HSE06 run on Zr5Sn3Si in P63/mcm, r2SCAN structure finished: ρ₀λ product along a (constant mean free path approximation) = 32.5 ×10⁻¹⁶ Ω m², resistivity–mean free path product for transport along c, constant-λ approximation = 15.2 ×10⁻¹⁶ Ω m², resistivity scaling figure of merit ρλ (constant-λ approximation, from orientation-averaged σ) = 23.5 ×10⁻¹⁶ Ω m²
PBEsol run on Nb3Si in I-4, r2SCAN structure finished: ρ₀λ product along a (constant mean free path approximation) = 29.8 ×10⁻¹⁶ Ω m², resistivity–mean free path product for transport along c, constant-λ approximation = 37.6 ×10⁻¹⁶ Ω m², resistivity scaling figure of merit ρλ (constant-λ approximation, from orientation-averaged σ) = 32.0 ×10⁻¹⁶ Ω m²
r²SCAN run on hexagonal Ta₂V₃Si in P6₃/mmc, hexagonal, r²SCAN geometry finished: ρ₀λ product along a (constant mean free path approximation) = 14.8 ×10⁻¹⁶ Ω m², resistivity–mean free path product for transport along c, constant-λ approximation = 9.14 ×10⁻¹⁶ Ω m², resistivity scaling figure of merit ρλ (constant-λ approximation, from orientation-averaged σ) = 12.3 ×10⁻¹⁶ Ω m²
HSE06 run on La3Sn5 in Cmcm, r2SCAN structure, axes b < a < c finished: ρ₀λ product along a (constant mean free path approximation) = 31.2 ×10⁻¹⁶ Ω m², (ρ₀λ)_b, constant mean free path = 31.8 ×10⁻¹⁶ Ω m², resistivity–mean free path product for transport along c, constant-λ approximation = 22.5 ×10⁻¹⁶ Ω m², resistivity scaling figure of merit ρλ (constant-λ approximation, from orientation-averaged σ) = 27.8 ×10⁻¹⁶ Ω m²
LAK run on hexagonal SrAg₅ in P6/mmm, hexagonal (remark: not checked against measurements) finished: ρ₀λ product along a (constant mean free path approximation) = 14.6 ×10⁻¹⁶ Ω m², resistivity–mean free path product for transport along c, constant-λ approximation = 8.03 ×10⁻¹⁶ Ω m², (ρ₀λ)_avg, average over transport directions, constant mean free path = 11.5 ×10⁻¹⁶ Ω m²
LAK run on trigonal HfCu₂P₂ in P3̄m1, trigonal, r²SCAN geometry finished: ρ₀λ product along a (constant mean free path approximation) = 60.6 ×10⁻¹⁶ Ω m², resistivity–mean free path product for transport along c, constant-λ approximation = 41.0 ×10⁻¹⁶ Ω m², resistivity scaling figure of merit ρλ (constant-λ approximation, from orientation-averaged σ) = 52.2 ×10⁻¹⁶ Ω m²
r2SCAN + spin-orbit coupling run on rock-salt LaBi, r²SCAN geometry (remark: without dispersion, so weakly bound layers or chains may lie too far apart) finished: ρ₀ × λ, isotropic constant electron mean free path = 101 ×10⁻¹⁶ Ω m²
HSE06 run on tetragonal Mg₂Ir₅AlB₂ in P4/mbm, tetragonal, r²SCAN geometry finished: ρ₀λ product along a (constant mean free path approximation) = 24.2 ×10⁻¹⁶ Ω m², resistivity–mean free path product for transport along c, constant-λ approximation = 11.2 ×10⁻¹⁶ Ω m², resistivity scaling figure of merit ρλ (constant-λ approximation, from orientation-averaged σ) = 17.4 ×10⁻¹⁶ Ω m²
LAK run on orthorhombic NaAuIn₂ in Cmcm, orthorhombic, r²SCAN geometry, a < c < b setting finished: ρ₀λ product along a (constant mean free path approximation) = 16.3 ×10⁻¹⁶ Ω m², (ρ₀λ)_b, constant mean free path = 29.4 ×10⁻¹⁶ Ω m², resistivity–mean free path product for transport along c, constant-λ approximation = 16.0 ×10⁻¹⁶ Ω m², resistivity scaling figure of merit ρλ (constant-λ approximation, from orientation-averaged σ) = 19.0 ×10⁻¹⁶ Ω m²
r²SCAN run on A15 Nb₃Bi, r²SCAN geometry finished: ρ₀ × λ, isotropic constant electron mean free path = 35.8 ×10⁻¹⁶ Ω m²
r²SCAN run on hexagonal Mg₃Pt in P6₃/mmc, hexagonal, r²SCAN geometry finished: ρ₀λ product along a (constant mean free path approximation) = 11.3 ×10⁻¹⁶ Ω m², resistivity–mean free path product for transport along c, constant-λ approximation = 10.6 ×10⁻¹⁶ Ω m², resistivity scaling figure of merit ρλ (constant-λ approximation, from orientation-averaged σ) = 11.1 ×10⁻¹⁶ Ω m²
HSE06 run on LaNi2Si2 in I4/mmm, r2SCAN structure finished: ρ₀λ product along a (constant mean free path approximation) = 12.6 ×10⁻¹⁶ Ω m², resistivity–mean free path product for transport along c, constant-λ approximation = 9.72 ×10⁻¹⁶ Ω m², resistivity scaling figure of merit ρλ (constant-λ approximation, from orientation-averaged σ) = 11.4 ×10⁻¹⁶ Ω m²
r²SCAN run on orthorhombic Y₃Cu₄Sn₄ in Immm, orthorhombic, r2SCAN-optimized geometry with lattice parameters a < b < c finished: ρ₀λ product along a (constant mean free path approximation) = 24.2 ×10⁻¹⁶ Ω m², (ρ₀λ)_b, constant mean free path = 35.7 ×10⁻¹⁶ Ω m², resistivity–mean free path product for transport along c, constant-λ approximation = 50.2 ×10⁻¹⁶ Ω m², resistivity scaling figure of merit ρλ (constant-λ approximation, from orientation-averaged σ) = 33.6 ×10⁻¹⁶ Ω m²
HSE06 run on hexagonal ZrRu₂ in P6₃/mmc, hexagonal, r²SCAN geometry finished: ρ₀λ product along a (constant mean free path approximation) = 17.7 ×10⁻¹⁶ Ω m², resistivity–mean free path product for transport along c, constant-λ approximation = 13.7 ×10⁻¹⁶ Ω m², resistivity scaling figure of merit ρλ (constant-λ approximation, from orientation-averaged σ) = 16.1 ×10⁻¹⁶ Ω m²
r2SCAN + spin-orbit coupling run on MgCu2-type SrAl₂, r²SCAN geometry finished: ρ₀ × λ, isotropic constant electron mean free path = 13.3 ×10⁻¹⁶ Ω m²
r²SCAN run on hexagonal Ba₂NiSi₃ in P6̄2m, hexagonal, r²SCAN geometry finished: ρ₀λ product along a (constant mean free path approximation) = 75.9 ×10⁻¹⁶ Ω m², resistivity–mean free path product for transport along c, constant-λ approximation = 13.4 ×10⁻¹⁶ Ω m², resistivity scaling figure of merit ρλ (constant-λ approximation, from orientation-averaged σ) = 29.7 ×10⁻¹⁶ Ω m²